First-principles data

With r²SCAN, we obtain for tetragonal Fe8Ir (I4/mmm) an unscreened Drude plasma energy of 5.29 eV, a minimum unscreened ħω_p over polarizations of 5.14 eV, a lowest plasmon energy ħω_pl of 15.87 eV, a plasmonic quality factor −ε_1/ε_2 at 633 nm of 0.09, a solar absorptivity of the opaque material of 39 % and a T_lum (film thickness 10 nm) of 23 %.
With r²SCAN, we obtain for orthorhombic SrNi (Cmcm) a L* of 74, a CIELAB a* (+ red, − green) of 0.00, a b* value of -4 and a C* (CIELAB color) of 4.
Calculations on monoclinic TaMo10 (C2/m) with r²SCAN yield a ħω_p of 6.76 eV, a square root of the mean-square Fermi velocity of 7.67 ×10⁵ m/s, an interconnect figure of merit ρλ of 8.73 ×10⁻¹⁶ Ω m², a lowest plasma frequency ω_p of 6.49 eV, a maximum plasma frequency of 7.10 eV and an electrical resistivity times electron mean free path (ρ·λ) for transport along the best axis of 8.25 ×10⁻¹⁶ Ω m².
With r2SCAN+rVV10, we obtain for monoclinic In2Se5 (Cc) an incompressibility of 21 GPa.
With r2SCAN+rVV10, we obtain for triclinic C14H8Cd3N10S6 (P-1) a mean Bader effective charge Q_B of Cd of 1.25 e, a mean Bader effective charge Q_B of C of 0.58 e, a mean Bader effective charge Q_B of N of -1.37 e, a mean Bader effective charge Q_B of H of 0.12 e and a mean Bader effective charge Q_B of S of 0.16 e.
With r²SCAN, we obtain for hexagonal ScTi5 (P-62m) an ε_1 at 633 nm of 0.92 and an imaginary part of the dielectric constant at a wavelength of 633 nm of 28.
With r²SCAN, we obtain for pyrite iron(II) disulfide (Pa-3) a shear modulus of elasticity of 145 GPa, an E of 332 GPa, a Poisson's ratio of 0.14, a density of 5.05 g/cm^3, a bulk modulus of elasticity of 155 GPa and an elastic anisotropy (universal index) of 0.24. Experiment gives it a shear modulus of 125.7 GPa (pyrite, single crystal, 298 K), a Young's modulus of 299.9 GPa (pyrite), a Poisson's ratio of 0.16 (pyrite), a density of 5 g/cm³ (pyrite) and a bulk modulus of 148 GPa (pyrite, 298 K, Drickamer press XRD compression).
With r²SCAN, we obtain for orthorhombic Sc2ZrNiIr2Al3 (Amm2) an average QTAIM atomic volume of Sc of 10.4 Å3, an average QTAIM atomic volume of Zr of 13.5 Å3, an average QTAIM atomic volume of Ni of 26.1 Å3, an average QTAIM atomic volume of Ir of 30.2 Å3 and an average QTAIM atomic volume of Al of 9.5 Å3.
With r²SCAN, we obtain for Nd3CuGeS7 (P63) an incompressibility of 69 GPa.
Calculations on tetragonal AcRuAsH (P4/nmm) with r²SCAN yield an unscreened Drude plasma energy of 3.16 eV, a minimum unscreened ħω_p over polarizations of 3.09 eV, a lowest plasmon energy ħω_pl of 12.46 eV, a solar absorptivity of the opaque material of 58 %, a T_lum (film thickness 10 nm) of 27 % and a spectral width of the indefinite-permittivity range of 0.00 eV.
Calculations on trigonal C8H2I3NO4Pb (P31) with r2SCAN+rVV10 yield a calculated direct gap E_g^dir of 2.49 eV and a calculated E_gap with SO coupling of 2.48 eV.
With r²SCAN, we obtain for cubic ZrCo4Sn (F-43m) an orbital-resolved DOS at E_F for Zr 4d (eV⁻¹ per Zr atom) of 0.20, an orbital-resolved DOS at E_F for Co 3d (eV⁻¹ per Co atom) of 1.49, an orbital-resolved DOS at E_F for Sn 5s (eV⁻¹ per Sn atom) of 0.028 and an orbital-resolved DOS at E_F for Sn 5p (eV⁻¹ per Sn atom) of 0.066.
Calculations on monoclinic Ac2O2(O2) (C2/m) with r2SCAN shifted to the HSE06 gap yield a static index of refraction (electronic only) of 1.91, a high-frequency relative permittivity of 3.63, a n(589 nm) of 1.93, a long-wavelength refractive-index anisotropy of 0.089, a birefringence Δn at 589 nm of 0.096 and an Abbe no. of 47.
With r²SCAN, we obtain for tetragonal SrMgPt2Al (I-4m2) a magnitude of C_Q(Mg) of 3.52 MHz, a highest nuclear quadrupole resonance frequency of magnesium of 1.06 MHz, an EFG V_zz (Al) of 0.10 ×10²¹ V/m², a quadrupole asymmetry parameter for aluminum of 0.00, a magnitude of C_Q(Al) of 0.340 MHz and a highest nuclear quadrupole resonance frequency of aluminum of 0.102 MHz.
With r²SCAN, we obtain for tetragonal La2CrC2 (P42/mnm) an occupation n_5d per La atom of 2.2, an occupation n_4f per La atom of 0.2, a centre of gravity of the occupied La 4f states with respect to the Fermi energy of -1.95 eV, an occupation n_3d per Cr atom of 4.9, a centre of gravity of the occupied Cr 3d states with respect to the Fermi energy of -2.48 eV and an occupation n_2p per C atom of 3.1.
With r²SCAN, we obtain for iridium-193 Mössbauer spectra of rhombohedral BaIrCu2 (R-3m) a chemical isomer shift of Ir relative to iridium metal of 0.77 mm/s.